Computed values

[r2SCAN meta-GGA] FrY3F10 (Fm-3m): vibrational Helmholtz free energy at 50 K = 45 meV atom⁻¹, vibrational Helmholtz free energy at 100 K = 43 meV atom⁻¹, vibrational Helmholtz free energy at 200 K = 30 meV atom⁻¹, vibrational Helmholtz free energy at 298 K = 8 meV atom⁻¹, vibrational Helmholtz free energy at 600 K = -100 meV atom⁻¹, vibrational Helmholtz free energy at 1000 K = -301 meV atom⁻¹
[r²SCAN+U] cubic WO2 (No. 225): vibrational Helmholtz free energy at 50 K = 77 meV atom⁻¹, vibrational Helmholtz free energy at 100 K = 76 meV atom⁻¹, vibrational Helmholtz free energy at 200 K = 70 meV atom⁻¹, vibrational Helmholtz free energy at 298 K = 57 meV atom⁻¹, vibrational Helmholtz free energy at 600 K = -15 meV atom⁻¹, vibrational Helmholtz free energy at 1000 K = -166 meV atom⁻¹
[r²SCAN+rVV10] MoO2F2 (Cmcm): vibrational Helmholtz free energy at 50 K = 71 meV atom⁻¹, vibrational Helmholtz free energy at 100 K = 69 meV atom⁻¹, vibrational Helmholtz free energy at 200 K = 59 meV atom⁻¹, vibrational Helmholtz free energy at 298 K = 41 meV atom⁻¹, vibrational Helmholtz free energy at 600 K = -49 meV atom⁻¹, vibrational Helmholtz free energy at 1000 K = -222 meV atom⁻¹
[r2SCAN meta-GGA] tetragonal CaCo2P2 (No. 139): vibrational Helmholtz free energy at 50 K = 47 meV atom⁻¹, vibrational Helmholtz free energy at 100 K = 45 meV atom⁻¹, vibrational Helmholtz free energy at 200 K = 35 meV atom⁻¹, vibrational Helmholtz free energy at 298 K = 15 meV atom⁻¹, vibrational Helmholtz free energy at 600 K = -87 meV atom⁻¹, vibrational Helmholtz free energy at 1000 K = -279 meV atom⁻¹
[r²SCAN+rVV10] trigonal Mg2Al2Te2S3 (No. 164): vibrational Helmholtz free energy at 50 K = 39 meV atom⁻¹, vibrational Helmholtz free energy at 100 K = 36 meV atom⁻¹, vibrational Helmholtz free energy at 200 K = 19 meV atom⁻¹, vibrational Helmholtz free energy at 298 K = -7 meV atom⁻¹, vibrational Helmholtz free energy at 600 K = -129 meV atom⁻¹, vibrational Helmholtz free energy at 1000 K = -350 meV atom⁻¹
[r2SCAN meta-GGA] orthorhombic La2HfSe5 (No. 62): vibrational Helmholtz free energy at 50 K = 23 meV atom⁻¹, vibrational Helmholtz free energy at 100 K = 18 meV atom⁻¹, vibrational Helmholtz free energy at 200 K = -6 meV atom⁻¹, vibrational Helmholtz free energy at 298 K = -42 meV atom⁻¹, vibrational Helmholtz free energy at 600 K = -194 meV atom⁻¹, vibrational Helmholtz free energy at 1000 K = -457 meV atom⁻¹
[r²SCAN+U] triclinic CdV2(P2O7)2 (No. 2): vibrational Helmholtz free energy at 50 K = 94 meV atom⁻¹, vibrational Helmholtz free energy at 100 K = 92 meV atom⁻¹, vibrational Helmholtz free energy at 200 K = 85 meV atom⁻¹, vibrational Helmholtz free energy at 298 K = 71 meV atom⁻¹, vibrational Helmholtz free energy at 600 K = -2 meV atom⁻¹, vibrational Helmholtz free energy at 1000 K = -149 meV atom⁻¹
[r2SCAN meta-GGA] urusovite CuAlO(AsO4): vibrational Helmholtz free energy at 50 K = 80 meV atom⁻¹, vibrational Helmholtz free energy at 100 K = 79 meV atom⁻¹, vibrational Helmholtz free energy at 200 K = 71 meV atom⁻¹, vibrational Helmholtz free energy at 298 K = 56 meV atom⁻¹, vibrational Helmholtz free energy at 600 K = -23 meV atom⁻¹, vibrational Helmholtz free energy at 1000 K = -180 meV atom⁻¹
[r²SCAN+rVV10] monoclinic Hg2ZnSe3 (No. 9): vibrational Helmholtz free energy at 50 K = 19 meV atom⁻¹, vibrational Helmholtz free energy at 100 K = 11 meV atom⁻¹, vibrational Helmholtz free energy at 200 K = -21 meV atom⁻¹, vibrational Helmholtz free energy at 298 K = -63 meV atom⁻¹, vibrational Helmholtz free energy at 600 K = -238 meV atom⁻¹, vibrational Helmholtz free energy at 1000 K = -529 meV atom⁻¹
[r²SCAN+rVV10] monoclinic K3Ca2UTe6 (No. 12): vibrational Helmholtz free energy at 50 K = 19 meV atom⁻¹, vibrational Helmholtz free energy at 100 K = 12 meV atom⁻¹, vibrational Helmholtz free energy at 200 K = -17 meV atom⁻¹, vibrational Helmholtz free energy at 298 K = -57 meV atom⁻¹, vibrational Helmholtz free energy at 600 K = -225 meV atom⁻¹, vibrational Helmholtz free energy at 1000 K = -507 meV atom⁻¹
[r2SCAN meta-GGA] Ca2PdF6 (Cmce): vibrational Helmholtz free energy at 50 K = 49 meV atom⁻¹, vibrational Helmholtz free energy at 100 K = 47 meV atom⁻¹, vibrational Helmholtz free energy at 200 K = 36 meV atom⁻¹, vibrational Helmholtz free energy at 298 K = 15 meV atom⁻¹, vibrational Helmholtz free energy at 600 K = -87 meV atom⁻¹, vibrational Helmholtz free energy at 1000 K = -281 meV atom⁻¹
[r²SCAN+U] rhombohedral ZnCoTi(PO4)3 (No. 161): vibrational Helmholtz free energy at 50 K = 89 meV atom⁻¹, vibrational Helmholtz free energy at 100 K = 88 meV atom⁻¹, vibrational Helmholtz free energy at 200 K = 80 meV atom⁻¹, vibrational Helmholtz free energy at 298 K = 66 meV atom⁻¹, vibrational Helmholtz free energy at 600 K = -9 meV atom⁻¹, vibrational Helmholtz free energy at 1000 K = -160 meV atom⁻¹